silicon (001) (clean, 2x1 reconstruction), band of the wag of GeH2 bonded to Ge (mixed with the rock of GeH2 bonded to Ge; the lower in wavenumber of 2 such; one mode per cell) at the reacting site after the step Ge2H6(g) → Ge2H5* + H* (at the two atoms of one dimer (bare Ge and bare Ge)), lateral cell size 2.4 nm² | PBEsol (remark: the product may have lower forms) | harmonic vibrational frequency 468 cm^-1
In vacancy near the In-terminated InAs(001)/HfO$_{2}$ interface, 1.0 Å into the InAs from interface 2, the lower cation-terminated (001) face of InAs against HfO2, at a site bonded to 2 As + 2 O, Fermi level at the VBM of InAs, against tetragonal In | HSE06 (remark: one site in one model; includes a wider rearrangement of the stack; a hybrid's energy for a metal is a doubtful reference; not checked against measurements) | formation energy of the defect with charge q = -2 4.48 eV | formation energy of the defect with charge q = -3 5.04 eV
HF attack on a Si(OH)$_{2}$F-OSiH$_{3}$ cluster representing SiO$_{2}$ with Si–O bond rupture in aqueous medium, explicit solvation +1 H₂O, etchant 1 mol·L⁻¹, associative alternative to the lowest path located | ωB97M-V/C-PCM//B3LYP-D4 (remark: this method missed its lab check; a structure keeps a stray imaginary mode) | free energy of activation ΔG$_{act}$ (25 °C, max. rise from reactants or any prior minimum) 75.1 kJ mol⁻¹
gaseous WH2F4 | ωB97X-D3(BJ) | total dipole moment 0.91 D
H-passivated Ge(110), reaction H* + H* → H2(g) (recombinative desorption) at two top atoms that face each other across a trough (Ge-H and Ge-H), 1.36 nm² slab cell | transition-state theory on rev-vdW-DF2//r2SCAN+rVV10 (remark: r2SCAN+rVV10 missed its lab check on barriers) | decadic logarithm of the kinetic constant for passing over the barrier, k in s⁻¹, at 300 °C 1.7 | decadic logarithm of the kinetic constant for passing over the barrier, k in s⁻¹, at 400 °C 3.7 | decadic logarithm of the kinetic constant for passing over the barrier, k in s⁻¹, at 500 °C 5.1
SiC (F-43m), under a constant hydrostatic tension of 2 GPa, in tension along [100], other stresses relaxed, stress and strain counted from the hydrostatic state | r2SCAN (remark: on a k-mesh that may miss the band edges) | theoretical bandgap under a tensile strain of 27.5% 0.28 eV | theoretical bandgap under a tensile strain of 30% 0.18 eV | theoretical bandgap under a tensile strain of 32.5% 0.00 eV | theoretical bandgap under a tensile strain of 35% 0.00 eV | theoretical bandgap under a tensile strain of 37.5% 0.00 eV | theoretical bandgap under a tensile strain of 40% 0.00 eV
reaction of Pt(CH$_{3}$)$_{2}$(CO)$_{2}$ with CH$_{3}$OH to form Pt(CH$_{3}$O)(CH$_{3}$)(CO)$_{2}$ and CH$_{4}$ in the gas phase | transition-state theory with Eckart tunneling on ωB97M-V//ωB97X-D3(BJ) (remark: this method missed its lab check on rates) | log10 of the bimolecular rate constant in cm³/(molecule·s) at 100 °C (high-pressure limit) -37.7 | log10 of the bimolecular rate constant in cm³/(molecule·s) at 200 °C (high-pressure limit) -33.0 | log10 of the bimolecular rate constant in cm³/(molecule·s) at 300 °C (high-pressure limit) -29.8 | log10 of the bimolecular rate constant in cm³/(molecule·s) at 400 °C (high-pressure limit) -27.4
third transition state in the aqueous cleavage of the Si-O bond of Si(OH)F2-OH by HF with H3PO4, 3 further explicit waters, etchant at 1 mol/L, its parts already together, associative path; at this point: Si-O breaks | ωB97M-V/SMD//B3LYP-D4 (remark: a structure keeps a stray imaginary mode) | Wiberg bond index of the Si–O bond to the leaving group 0.25 | IAO charge on the central Si atom 2.06 e | charge of the departing O atom in the intrinsic atomic orbital basis -0.69 e